Simulation summary

Compound & System & Method & Remark & Isotropic hyperfine coupling constant of ¹⁷⁷Hf [MHz] & Dipolar ¹⁷⁷Hf hyperfine coupling constant T (A∥ = a_iso + 2T) [MHz] \\
\hline
baddeleyite-type HfO₂ & Lu_{Hf}-Ta_{Hf} associate, charge -1, spin 1/2, about C1 symmetry, nucleus: Hf with 7 O at 2.04 to 2.24 Å, 3.41 Å from the atom with the most spin & r2SCAN on HSE06 geometries & hardly checked against measurements for such a metal; the isotropic part lacks core polarization & 20.5 & -0.31 \\